DFT results

Compound; Symmetry; Theory; Pugh's ratio B/G; Longitudinal sound velocity [km s⁻¹]; Shear wave velocity [km s⁻¹]; Average sound speed v_avg [km s⁻¹]; θ_Debye [K]; κL,min [W m⁻¹ K⁻¹]
monoclinic PN₂H; P2/c; r2SCAN; 0.94; 7.43; 4.93; 5.39; 762; 2.2